r2SCAN+U predicts that Co2(SeO3)F2 (space group Pnma) (at 300 K) has a percentage ratio of third-order to harmonic forces under classical thermal sampling of 17, a four-phonon scattering as a percentage of all scattering of heat-carrying phonons of 5 and a wave-like tunneling share of κL in percent of 10. r2SCAN meta-GGA gives Ga7S10 (space group R32) (at 600 K) a percentage ratio of third-order to harmonic forces under classical thermal sampling of 24, a four-phonon scattering as a percentage of all scattering of heat-carrying phonons of 12 and a wave-like tunneling share of κL in percent of 9. r2SCAN meta-GGA predicts that CuAl2O4 (space group Cm, monoclinic) (temp. 300 K) has a percentage ratio of third-order to harmonic forces under classical thermal sampling of 14 and a four-phonon scattering as a percentage of all scattering of heat-carrying phonons of 7. r2SCAN meta-GGA gives InAl2N3 (space group Cmc21, orthorhombic) (temp. 300 K) a percentage ratio of third-order to harmonic forces under classical thermal sampling of 13, a four-phonon scattering as a percentage of all scattering of heat-carrying phonons of 3 and a wave-like tunneling share of κL in percent of 0.00. r2SCAN+U gives PtCr2O6 (space group Pnnm, orthorhombic) (temp. 300 K) a percentage ratio of third-order to harmonic forces under classical thermal sampling of 13, a four-phonon scattering as a percentage of all scattering of heat-carrying phonons of 2 and a wave-like tunneling share of κL in percent of 1. r2SCAN meta-GGA predicts that ordered In1.75Ga0.25O3 (space group C2/c, monoclinic) (temp. 300 K) has a percentage ratio of third-order to harmonic forces under classical thermal sampling of 16, a four-phonon scattering as a percentage of all scattering of heat-carrying phonons of 3 and a wave-like tunneling share of κL in percent of 9. r2SCAN+rVV10 gives Au2TeS (space group Cm) (at 300 K) a percentage ratio of third-order to harmonic forces under classical thermal sampling of 20, a four-phonon scattering as a percentage of all scattering of heat-carrying phonons of 18 and a wave-like tunneling share of κL in percent of 0.00. r2SCAN meta-GGA gives Y6RuO12 (space group R-3, rhombohedral) (temp. 300 K) a percentage ratio of third-order to harmonic forces under classical thermal sampling of 16, a four-phonon scattering as a percentage of all scattering of heat-carrying phonons of 8 and a wave-like tunneling share of κL in percent of 15. r2SCAN meta-GGA predicts that melilite-type Nd2Be2SiO7 (temp. 300 K) has a percentage ratio of third-order to harmonic forces under classical thermal sampling of 14, a four-phonon scattering as a percentage of all scattering of heat-carrying phonons of 4 and a wave-like tunneling share of κL in percent of 6. r2SCAN+U predicts that Sr3FeScO6 (space group R-3c, rhombohedral) (temp. 300 K) has a percentage ratio of third-order to harmonic forces under classical thermal sampling of 14, a four-phonon scattering as a percentage of all scattering of heat-carrying phonons of 7 and a wave-like tunneling share of κL in percent of 12. r2SCAN+U predicts that LaV(PO4)2 (space group C2, monoclinic) (temp. 600 K) has a percentage ratio of third-order to harmonic forces under classical thermal sampling of 19, a four-phonon scattering as a percentage of all scattering of heat-carrying phonons of 17 and a wave-like tunneling share of κL in percent of 31. r2SCAN meta-GGA predicts that BaTeO4 (space group P21/c, monoclinic) (temp. 600 K) has a percentage ratio of third-order to harmonic forces under classical thermal sampling of 20, a four-phonon scattering as a percentage of all scattering of heat-carrying phonons of 16 and a wave-like tunneling share of κL in percent of 23. r2SCAN meta-GGA gives Y5Ru2O12 (space group C2/m, monoclinic) (temp. 300 K) a percentage ratio of third-order to harmonic forces under classical thermal sampling of 14, a four-phonon scattering as a percentage of all scattering of heat-carrying phonons of 3 and a wave-like tunneling share of κL in percent of 5. r2SCAN meta-GGA gives Sr5Ge2N6 (space group C2/c, monoclinic) (temp. 300 K) a percentage ratio of third-order to harmonic forces under classical thermal sampling of 16, a four-phonon scattering as a percentage of all scattering of heat-carrying phonons of 18 and a wave-like tunneling share of κL in percent of 39. r2SCAN meta-GGA predicts that LuAlO3 (space group Pnma, orthorhombic) (temp. 300 K) has a percentage ratio of third-order to harmonic forces under classical thermal sampling of 12, a four-phonon scattering as a percentage of all scattering of heat-carrying phonons of 5 and a wave-like tunneling share of κL in percent of 5. r2SCAN meta-GGA gives orthorhombic Ni2Si (temp. 300 K) a percentage ratio of third-order to harmonic forces under classical thermal sampling of 18, a four-phonon scattering as a percentage of all scattering of heat-carrying phonons of 7 and a wave-like tunneling share of κL in percent of 8.